RPBE//rev-vdW-DF2 run on reaction chd* → cyclo[CH2CHCHCHCHCH]* + H* on Mo/Si-terminated tetragonal MoSi2(110), chd: 1,3-cyclohexadiene (remark: the barrier may be too low, as DFT didn't follow the whole path) finished: activation energy from the adsorbed reactant = 0.94 eV, transition-state energy referenced to the vapor-phase reactant = 0.57 eV
optB88-vdW//rev-vdW-DF2 run on reaction HI* → H* + I* on Ru(0001) precovered with 2.5 acac per nm², 1.59 nm² cell, acac: acetylacetonate (remark: the same calculation in rev-vdW-DF2 missed its lab check on clean surfaces' barriers; an adsorbed state may be short-lived; only a state on top of the layer, and a chemisorbed one may have been missed; the layer rearranges into a higher form than its reference, and a lower one may exist; a lower path, on which other bonds change too, may exist; the saddle is mainly another motion than the bond's breaking) finished: activation energy from the adsorbed reactant = 0.52 eV
RPBE//rev-vdW-DF2 run on adsorbed Ir(acac)(CO)2 → adsorbed Ir(acac)(CO) + adsorbed CO on Ir(211) pre-covered by CH3 at 6.6 nm⁻², 1.82 nm² cell, acac: acetylacetonate (remark: the reactant is unbound in this method, so this means little) finished: activation energy from the adsorbed reactant = 0.10 eV
RPBE//rev-vdW-DF2 run on the reaction Cu(P(CH3)3)(acac)* → Cu(P(CH3)3)* + acac* on Al-terminated θ-CuAl2(001) precovered with 5.5 CH3 per nm², 1.83 nm² cell, acac: acetylacetonate (remark: the surface itself rearranges; the layer rearranges into a higher form than its reference, and a lower one may exist; it may split as it lands; only an estimate, as no saddle converged; the reactant is unbound in this method, so this means little) finished: activation energy from the adsorbed reactant = 0.14 eV
rev-vdW-DF2 run on the reaction CH3Br* → CH3* + Br* on Sc/Si-terminated ScSi(010) (axes c < a < b) (remark: this method missed its lab check) finished: activation energy from the adsorbed reactant = 0.09 eV, transition-state energy referenced to the vapor-phase reactant = -0.65 eV
RPBE//rev-vdW-DF2 run on reaction AlH(Me-amd)* → Al(Me-amd)* + H* on Al-terminated Ni2Al3(10-11), Me-amd: N,N'-dimethylacetamidinate finished: activation energy from the adsorbed reactant = 1.24 eV
optB88-vdW//rev-vdW-DF2 run on reaction Rh(acac)(cod)* → Rh(cod)* + acac* on Rh(111) precovered with 10.2 Si per nm², 1.57 nm² cell, acac: acetylacetonate, cod: 1,5-cyclooctadiene (remark: the same calculation in rev-vdW-DF2 missed its lab check on clean surfaces' barriers; a bond is so stretched that an adsorbate may be little more than its pieces; an adsorbed state may be short-lived; only an estimate, as no saddle converged) finished: activation energy from the adsorbed reactant = 0.29 eV
rev-vdW-DF2 run on the reaction SiH3CH3* → CH3* + SiH3* on Si-terminated NbSi2(10-12) precovered with 5.2 I per nm², 1.53 nm² cell (remark: this method missed its lab check on clean surfaces' barriers; the surface itself rearranges; an adsorbed state may be short-lived; the layer rearranges into a higher form than its reference, and a lower one may exist; a lower path, on which other bonds change too, may exist) finished: activation energy from the adsorbed reactant = 1.86 eV